Simulation summary

InCuTiMg (space group P4mm); r2SCAN meta-GGA; log moment slope with log volume 0.61; hydrostatic bulk modulus 81.0 GPa
Eu2Cd2As3 (space group C2/m); r²SCAN+rVV10; log moment slope with log volume 0.01; hydrostatic bulk modulus 54.5 GPa
Ru₂MnZr (space group P4/mmm); r2SCAN meta-GGA; log moment slope with log volume 0.69; hydrostatic bulk modulus 191 GPa
IrRhCoTi (space group Pmmm); r2SCAN meta-GGA; log moment slope with log volume 1.72; hydrostatic bulk modulus 235 GPa
CoNb₈ (space group I4/mmm); r2SCAN meta-GGA; log moment slope with log volume 2.01; hydrostatic bulk modulus 177 GPa
IrMnSi (space group P6̄2m); r2SCAN meta-GGA; log moment slope with log volume 0.38; hydrostatic bulk modulus 198 GPa
TiZrC (space group Pmmn); r2SCAN meta-GGA; log moment slope with log volume -1.08; hydrostatic bulk modulus 128 GPa
CoMnLaGe₂ (space group I4̄m2); r2SCAN meta-GGA; log moment slope with log volume 0.89; hydrostatic bulk modulus 91.0 GPa
AuPt₂Fe (space group R3̄m); r2SCAN meta-GGA; log moment slope with log volume 0.41; hydrostatic bulk modulus 195 GPa
NiFe₃P₄ (space group Pm); r2SCAN meta-GGA; log moment slope with log volume 3.72; hydrostatic bulk modulus 161 GPa
AlCoNb₆ (space group Pm3̄); r2SCAN meta-GGA; log moment slope with log volume 2.30; hydrostatic bulk modulus 176 GPa
MnPd5S (space group P4/mmm); r2SCAN meta-GGA; log moment slope with log volume 0.12; hydrostatic bulk modulus 157 GPa
NiSb₃P₆O₂₄ (space group R3); r²SCAN+U; log moment slope with log volume 0.02; hydrostatic bulk modulus 72.4 GPa
Ba2V(BO3)2 (space group C2/m); r²SCAN+U; log moment slope with log volume 0.05; hydrostatic bulk modulus 82.9 GPa
A15 Ti3Ir (space group Pm-3n); r2SCAN meta-GGA; log moment slope with log volume 2.08; hydrostatic bulk modulus 176 GPa
Ru₂FeTa₃ (space group Cmmm); r2SCAN meta-GGA; log moment slope with log volume 1.83; hydrostatic bulk modulus 250 GPa
SnVSb (space group Fmmm); r2SCAN meta-GGA; log moment slope with log volume 2.25; hydrostatic bulk modulus 77.3 GPa
MnW₅V₆ (space group Immm); r2SCAN meta-GGA; log moment slope with log volume 4.33; hydrostatic bulk modulus 219 GPa
Al₄RuFe₃ (space group P4/mmm); r2SCAN meta-GGA; log moment slope with log volume 1.49; hydrostatic bulk modulus 147 GPa
Mn₂Y₂B₂C (space group C2/m); r2SCAN meta-GGA; log moment slope with log volume 1.95; hydrostatic bulk modulus 125 GPa
MoOF₂ (space group Immm); r²SCAN+U+rVV10; log moment slope with log volume 0.10; hydrostatic bulk modulus 45.8 GPa
NiCo₃Sc₄ (space group P4/mmm); r2SCAN meta-GGA; log moment slope with log volume 1.92; hydrostatic bulk modulus 102 GPa
FeMn₂ (space group I4/mmm); r2SCAN meta-GGA; log moment slope with log volume 0.80; hydrostatic bulk modulus 98.8 GPa
Al₃TiSc₄ (space group P4/mmm); r2SCAN meta-GGA; log moment slope with log volume 0.57; hydrostatic bulk modulus 79.6 GPa
NiCa (space group R3̄m); r²SCAN+rVV10; log moment slope with log volume 6.54; hydrostatic bulk modulus 33.5 GPa
Nb3Cr3N (space group Fd-3m); r2SCAN meta-GGA; log moment slope with log volume 9.81; hydrostatic bulk modulus 215 GPa
MnBaN₂ (space group Cmce); r2SCAN meta-GGA; log moment slope with log volume 0.69; hydrostatic bulk modulus 85.3 GPa
AgFeY₃ (space group P2₁/m); r2SCAN meta-GGA; log moment slope with log volume 0.74; hydrostatic bulk modulus 56.5 GPa
PdLa₄Si₃ (space group Pmm2); r2SCAN meta-GGA; log moment slope with log volume 0.03; hydrostatic bulk modulus 63.5 GPa
ZnPt₂Co (space group P4/mmm); r2SCAN meta-GGA; log moment slope with log volume 0.26; hydrostatic bulk modulus 209 GPa
Ba₆Se₅ (space group C2/m); r²SCAN+rVV10; log moment slope with log volume -0.98; hydrostatic bulk modulus 32.0 GPa
Al₂LaSr₂O₇ (space group I4/mmm); r2SCAN meta-GGA; log moment slope with log volume 0.21; hydrostatic bulk modulus 154 GPa